formula & space group & case & method & ΔE relative to the P-6m2 ordered structure (100% unlike pairs) [meV/atom] \\
\hline
Mg$_4$As$_2$S & P3m1 & P3m1 chemical order, 50% hetero-pairs & PET-OMat-S (machine-learned potential) & 76.12 \\